Computed values

DD-PBE0 run on fluorine substituting for oxygen in amorphous InGaZnO4 generated with a cooling rate of 270 K/ps, oxygen site, nearest neighbors in the defect-free cell: Ga 1.84 Å, Zn 2.05 Å, In 2.14 Å, Zn 2.18 Å (remark: a learned potential made the glass; not checked against measurements; one site in one model) finished: Fermi level, counted upwards from the conduction band minimum, at which the ion takes two electrons and parts into a neutral O vacancy and a distant ion (charge +1) = -0.04 eV